Computed values

α-quartz SiO2(0001) with 9.7 geminal silanols per nm², then modified (added HF: 0.7 per nm²), recoil ejection of F from the surface, kick along the outward normal to the F atom, which has 1 F-Si bond to the surface and lies 2.44 Å below the highest atom, 1.44 nm² cell at 0 K, one trajectory after a recoil of 10.22 eV / r²SCAN molecular dynamics / peak magnitude of the restoring force acting on the F recoil 4.42 eV/Å / upward displacement of the F atom at maximum force 0.89 Å / polar ejection angle θ as the F clears the surface 29 deg / kinetic energy of F parallel to the surface at the moment of escape 0.39 eV / slab kinetic energy as the F atom clears the surface 0.88 eV / largest substrate-atom displacement u$_{max}$ at the instant the emitted F gets clear 1.42 Å
Cl-terminated Si(100)-(2×1) (initially one Cl per dimer atom) with 3.4 Cl atoms per nm² replaced by F, recoil ejection of F from the surface, individual trajectory of fluorine recoiling perpendicularly outward from 0.42 Å below the slab's highest atom, initial kinetic energy 6.889 eV, 1 F–Si bond to the surface, 0 K, 1.18 nm² cell / r²SCAN molecular dynamics / peak magnitude of the restoring force acting on the F recoil 4.10 eV/Å / upward displacement of the F atom at maximum force 0.45 Å / polar ejection angle θ as the F clears the surface 18 deg / kinetic energy of F parallel to the surface at the moment of escape 0.07 eV / slab kinetic energy as the F atom clears the surface 0.35 eV / largest substrate-atom displacement u$_{max}$ at the instant the emitted F gets clear 0.45 Å